DFT-r2SCAN gives a near-interface V_O at Si(001)/SiO2, interface model 3 (0.1 Å into the amorphous SiO2 from interface 1, total charge +1, reaction: Si-H-Si → Si-Si + H on a nearby anion) (remark: one path at one site in one model; more than one step, with one saddle converged; not checked against measurements) a forward activation energy of 1.87 eV and an activation energy of the reverse reaction of 1.07 eV.